Within r2SCAN+rVV10, Y-substituted wurtzite GaN (16.7% cation-site substitution) (relaxed lattice parameters and positions (zero stress), one Ga40Y8N48 SQS, no configurational averaging) (remark: not checked against measurements) is found to have a lattice parameter a of 3.284 Å and a c-axis lattice parameter of 5.246 Å.
Within transition-state theory on r2SCAN+rVV10, MoCl5 adsorbed on a full inhibitor layer of aniline (bound by aniline → C6H6N* + H*; 4.5 per nm²), less one molecule per cell, on clean (001) surface of C54-TiSi2 (at a gas pressure of 10 Pa, in a 1.57 nm² simulation cell) (remark: not checked against measurements; the slab has a lower form; with estimated vibrations) is found to have a log10 of the equilibrium fractional coverage by the intact molecule at 400 °C, ignoring reactions of 0.0.
hydrolysis of the Si–N bond in the silicon nitride cluster model Si(NH2)F2-NHSiH3 by water in aqueous solution (neat H₂O, associative path, 3 added explicit H₂O) was studied in r2SCAN-D4/SMD//B3LYP-D4 (remark: this method missed its lab check; probably overstates the barrier, as another protonated group would leave first; another path, with a much lower barrier, may be taken instead; ωB97M-V's Si-N barriers are far below those from measured etch rates), where its free energy of activation ΔG_act (25 °C, max. rise from reactants or any prior minimum) equals 46.0 kJ/mol and its log10 of the per-bond transition state theory rate in s⁻¹ at 25 °C in pure H2O equals 4.7.
Within HSE06 ΔSCF on r2SCAN geometries, Sb on Si's site next to interstitial Cl in diamond cubic Si [Fd-3m] (charge 0, atom: Cl with 1 Si at 2.08 Å and 1 Sb at 2.69 Å, part of the defect) (remark: such values missed their lab check, which had only other elements; one k-point can split like atoms by about 0.3 eV) is found to have a Cl 2p core-level binding energy shift relative to interstitial Cl in charge state +1 of -1.52 eV.
Within optB88-vdW//rev-vdW-DF2, splitting of chemisorbed CH2CC into adsorbed CHCC and a hydrogen adatom on Si-terminated Mo5Si3(110) (remark: not checked against measurements) is found to have an energy of reaction with all species adsorbed separately of 0.14 eV.
Y5S7 [C2/m, #12] (r2SCAN-optimized geometry with lattice parameters b < c < a) was studied in r2SCAN + spin-orbit coupling + Boltzmann transport with a constant mean free path (remark: the same calculation in r2SCAN missed its lab check; so anisotropic that a polycrystal's value can lie far from the mean), where its apparent charge-carrier density from the modulus of the mean Hall constant at 295 K equals 1.69 ×10²² cm⁻³ and its Hall mobility μ_H at 295 K per nanometer of mean free path equals 0.575 cm² V⁻¹ s⁻¹.
yttrium replacing hafnium paired with a vacancy of oxygen at the 180-degree domain wall on (010) in polar orthorhombic (Pca21) HfO2 (with tetragonal displacements continuing across the wall and no slip of the polar layers, defect associate of charge +1 occupying (0, 0, 0) and (0.25, -0.25, 0.25) in reduced coordinates of the nonpolar parent, 3-fold coordinated oxygen site, 53 Å² of wall per associate) was studied in LDA on r2SCAN+rVV10 geometries (remark: not checked against measurements; uncorrected for its images' field, which can attract the wall), where its absolute difference in defect energy between the two domains equals 0.098 eV.
Within PBEsol on r2SCAN geometries, Ag diffusion via vacancies in NiSi [Pnma, #62] (Si sublattice, paired with V_Si, lattice parameters b < a < c) (remark: not checked against measurements; an upper bound; activation energies built on it missed their lab check) is found to have a migration energy along [010] of 1.37 eV, an upper-bound activation energy for migration in three dimensions of 1.72 eV and a peak energy of the highest impurity–vacancy exchange step, measured from the most strongly bound impurity–vacancy pair of 0.43 eV.
the gas-phase silylation reaction NbCl5 + SiH4 → Nb(SiH3)Cl4 + HCl was studied in transition-state theory with Eckart tunneling on ωB97M-V//ωB97X-D3(BJ) (remark: not checked against measurements), where its base-10 logarithm of the limiting high-pressure rate constant k_∞ in cm³ molecule⁻¹ s⁻¹ at 100 °C equals -30.7, its base-10 logarithm of the limiting high-pressure rate constant k_∞ in cm³ molecule⁻¹ s⁻¹ at 200 °C equals -26.9, its base-10 logarithm of the limiting high-pressure rate constant k_∞ in cm³ molecule⁻¹ s⁻¹ at 300 °C equals -24.4 and its base-10 logarithm of the limiting high-pressure rate constant k_∞ in cm³ molecule⁻¹ s⁻¹ at 400 °C equals -22.5.
Within DFT-PBEsol, zinc blende AlN with Be on 4.17% of the cation sites and Hf on 4.17% of the cation sites (stress-free, one quasi-random Al44Be2Hf2N48 cell) (remark: not checked against measurements) is found to have a lattice parameter a of 4.386 Å.
Within optB88-vdW//rev-vdW-DF2, the reaction SiO* → O* + Si* on Si-terminated MnP-type RhSi(011) (axes b < a < c) (remark: not checked against measurements) is found to have an energy of reaction with all species adsorbed separately of 1.24 eV.
The reaction Cd* + 2 F* + CH4(g) → Cd vacancy + CdF(CH3)(g) + HF(g) at a top Cd atom (originally bonded to 7 F) on CdF2 surface with (111) orientation (surface unit cell of 1.50 nm²) was studied in ωB97M-V//r2SCAN+rVV10 (remark: r2SCAN+rVV10 missed its lab check on which materials etch), where its net reaction energy per atom removed equals 5.15 eV.
The reaction O-H* + HfCpCl3 → O-Hf(C5H5)Cl2* + HCl (HfCpCl3 = trichloro(cyclopentadienyl)hafnium) at a full inhibitor layer of bis(dimethylamino)dimethylsilane (bound by SiMe2(NMe2)2 + H* → SiC4H12N* + C2H7N; 2.1 per nm²), less one molecule per cell, on amorphous SiO2 with 4.1 OH per 100 Å² of surface (at a gas pressure of 10 Pa, in a 1.45 nm² simulation cell) was studied in transition-state theory on r2SCAN+rVV10 (remark: not checked against measurements; one patch of a glass that a learned potential made; the reference layer relaxed to a lower form; the slab has a lower form; with estimated vibrations), where its log10(k_des/s⁻¹) of the gaseous product at 250 °C equals 12.4 and its log10 of the fraction of impinging molecules that react at 250 °C equals -5.3.
The ligand transfer F* + AlCl2(CH3) → Cl* + AlFCl(CH3), which hands Cl to a top Hf atom (originally bonded to 5 F and 1 O) on a-HfO2 with an areal fluorine density of 6.7×10¹⁴ cm⁻² (surface unit cell of 1.19 nm²) was studied in r2SCAN+rVV10 (remark: one patch of a glass that a learned potential made; the surface is metastable, as it has a lower form), where its bond distance of the new Cl–Hf bond in the final state equals 2.35 Å.
the F⁻-facilitated Si–Si hydrolysis step in aqueous silicon etching (cluster model Si(OH)3-SiH3) (explicit solvation by 3 further H2O, 1 mol dm⁻³ etchant, by an associative mechanism) was studied in PBE0-D3(BJ)/SMD//B3LYP-D4 (remark: this method missed its lab check; the change with temperature is unreliable), where its lg(k/s⁻¹) per bond from Eyring theory at 80 °C and c(etchant) = 1 mol/L equals 0.6.
Within BEEF-vdW on rev-vdW-DF2 geometries, an ordered monolayer of the thiol C12H10S (R-SH → RS* + H*, R = biphenyl-4-yl, H* on a surface anion) on bare Cu2O(111) (4.84 molecules per nm², 3 per cell) (remark: not checked against measurements; a non-stoichiometric surface may be more stable; the molecules pull a cation off the surface, and may etch it) is found to have an energy of reaction per attached molecule starting from the unfunctionalised substrate and the gas (negative if downhill) of -1.61 eV.
Within DFT-r2SCAN, an In atom (bonded to 6 O at 2.07 to 2.30 Å) in amorphous In-Ga-Zn oxide (In:Ga:Zn = 1:3:6) (defect-free, quenched sample 2) (remark: such values missed their lab check, which had only other elements; a learned potential made the glass) is found to have a quadrupole coupling constant C_Q of ¹¹⁵In of 256 MHz and a quadrupolar asymmetry of 0.51.
An O atom (bonded to 2 Ga and 1 Zn; 3.21 Å from the defect) at an O vacancy (charge 0; the missing O was bonded to 3 Ga; nearest metals Ga at 1.4 Å, Ga at 1.6 Å, Ga at 2.3 Å, Ga at 3.4 Å and Zn at 3.4 Å) in non-crystalline Ga-Zn oxide of metal composition Ga:Zn = 2:1 was studied in DFT-r2SCAN (remark: such values missed their lab check; a learned potential made the glass), where its electric quadrupole coupling constant C_Q of the O-17 nucleus equals 5.72 MHz and its quadrupolar asymmetry equals 0.67.
Within B2GP-PLYP-D3(BJ)//ωB97X-D3(BJ), the gas-phase dissociation In(O)Me → InMe + O (remark: not checked against measurements) is found to have a dissociation energy at 0 K of 3.45 eV.
Within r2SCAN+rVV10//rev-vdW-DF2, the reaction C6H6* → cyclo[CCHCHCHCHCH]* + H* on Ru(10-11) (remark: not checked against measurements) is found to have an energy of reaction with all species adsorbed separately of -0.11 eV.
One NH3 molecule in organosilicate glass (SiCOH) with one methyl group to each Si (modelled as Si22C22O33H66) (at one cell's bottleneck, centred 1.61 Å from the nearest atom of the undisturbed glass, closest contact H to H 1.97 Å) was studied in PBE0-D3(BJ) on r2SCAN+rVV10 geometries (remark: not checked against measurements; the glass is a bond-switching model; one of the path's saddles is unconfirmed, so the barrier may be too low; a lower path may be missing; the top is approximate, as no saddle converged), where its activation energy for permeation, from the gas phase to the top of the easiest path through the glass equals 0.00 eV and its migration barrier from the lowest-energy site to the highest saddle point on the most favorable path through the glass equals 0.38 eV.
polar orthorhombic (Pca21) HfO2 with B on 12.5% of the cation sites and compensating vacancies on 3.12% of the O sites (stress-free, one quasi-random Hf28B4O62 cell, uniform polarization reversal through the tetragonal structure) was studied in r2SCAN+rVV10 (remark: not checked against measurements; the tetragonal structure is no minimum here, so the path may pass by others), where its polarization switching barrier equals 110.7 meV per formula unit, its total energy change on polarization reversal with the dopant configuration frozen equals 15.7 meV per formula unit and its ½ΔP on switching, c-axis component equals 42.7 μC/cm².
Within CCSD(T)//PBE0-D3(BJ), the gas-phase reaction In(acac) → In + acac (acac: acetylacetonato) (remark: not checked against measurements; spin-orbit coupling is treated only roughly) is found to have a bond-breaking enthalpy at 298 K of 371.7 kJ/mol.
a pair of neutral Lu and Bi atoms in vacuum (lowest-energy spin-unrestricted solution found) was studied in scalar-relativistic r2SCAN, where its net unpaired electron count at an internuclear distance of 0.45 Å equals 0.00, its net unpaired electron count at an internuclear distance of 0.5 Å equals 2, its net unpaired electron count at an internuclear distance of 0.6 Å equals 2, its net unpaired electron count at an internuclear distance of 0.7 Å equals 2, its net unpaired electron count at an internuclear distance of 0.8 Å equals 2 and its net unpaired electron count at an internuclear distance of 0.9 Å equals 2.
RuCp2 adsorbed on bare CoSi2(111), ending in a Si-Co-Si trilayer (undissociated, 0.91 molecules/nm²) was studied in r2SCAN+rVV10, where its surface preparation energy (distortion to the adsorption geometry) equals 0.00 eV, its adsorbate distortion energy equals 0.04 eV, its adsorbate-surface interaction energy E_int at the adsorbed geometry equals -0.67 eV and its nonlocal dispersion contribution to the adsorption energy equals -0.47 eV.
An In atom (bonded to 5 O at 2.03 to 2.32 Å) in In-Ga-Zn oxide (amorphous, 5:1:6 metal atomic ratio) (sample 2, generated by quenching, no defect introduced) was studied in LAK on r2SCAN geometries (remark: such values missed their lab check, which had only other elements; a learned potential made the glass), where its quadrupole coupling constant C_Q of ¹¹⁵In equals -247 MHz.
Si substituting for Co at the coincidence interface of B20 CoSi(001) with two sheets of graphene (one antisite atom every 0.77 nm², supercell of 4:15 surface cells, 15° in-plane rotation, 0.8% and -3% strain on the graphene side) was studied in r2SCAN+rVV10 (remark: not checked against measurements; an idealized interface, with no sites tried inside the graphene; may not be fully relaxed; the host has moments that may be an artifact; the interface was relaxed in a higher electronic state), where its solute segregation energy to the energetically preferred site from a substitutional site in bulk CoSi (negative if bound) equals -2.35 eV.
pseudomorphic Pt on a WSe2 monolayer was studied in rev-vdW-DF2 (remark: the same calculation in r2SCAN+rVV10 missed its lab check on wetting; the program warned about an electronic state), where its energy released per atom on forming the first monolayer from free gas-phase atoms (positive if exothermic) equals 3.51 eV.
An O atom (bonded to 2 Ga at 1.84 to 1.91 Å and 1 In at 2.16 Å; 3.1 Å into the amorphous InGa3Zn2O8 from the interface) in a stack of amorphous InGa3Zn2O8 capped with amorphous HfO2 was studied in PBEsol ΔSCF on HSE06 geometries (remark: atoms' shifts narrowly missed their lab check; one small model of the interface), where its O 1s chemical shift from the average binding energy in the bulk-like region of the amorphous InGa3Zn2O8 equals -0.77 eV, its initial-state O 1s CLS (vs. a-InGa3Zn2O8 interior average) equals -0.84 eV and its ΔBE(O 1s) from final-state screening (vs. a-InGa3Zn2O8 interior average) equals 0.07 eV.
Within rev-vdW-DF2, an ordered monolayer of the thiol C8H18S (R-SH → RS* + H*, R = octyl, H* on a surface anion) on unfunctionalized GaN(10-10) (packing density 2.43 molecules/nm², 2 per supercell) is found to have a number of gauche torsions along the tails, N_g of 0 per cell, a ⟨N_bonds⟩ (molecule–surface) of 1.5 per molecule and an average S–Ga bond length (molecule–surface) of 2.42 Å.
Within ωB97M-V/SMD//B3LYP-D4 with 12 explicit outer waters, the aqueous complexation reaction [Fe(H2O)6]³⁺ + C2H2N3⁻ = [Fe(C2H3N3)(OH)(H2O)4]²⁺ + H2O (ligand, in any protonation state: 1,2,3-triazole) (remark: this method missed its lab check; the method's mean absolute error on like measurements is 1.8 log units) is found to have a log10 of the stability constant at 25 °C of 6.7 and a Δ_rG° at 25 °C of -38.5 kJ/mol.
Within DFT-r2SCAN, Zn-Zr co-doped wurtzite AlN with 16.7% Zn and 16.7% Zr on the cation sites ((0001) film, +1% epitaxial strain, one Al32Zn8Zr8N48 SQS supercell, single-domain state) (remark: not checked against measurements) is found to have a C11 of 303 GPa, a C12 of 131 GPa, a C13 of 117 GPa, a C33 of 244 GPa and a C44 of 98 GPa.